DFT results

DFT (PBE) gives the (100) surface of Cu2CoO3 (Pmmn) (5.7 Å film) (remark: not the ground state) an average nearest-neighbor distance of 1.794 Å, a film thickness measured between the outermost atomic centers of 4.723 Å and a minimum interatomic distance of 1.712 Å.
DFT (PBEsol) gives the (001) surface of Ti2NbN3 (I4/mmm) (19.2 Å film) an electron work function of 3.27 eV.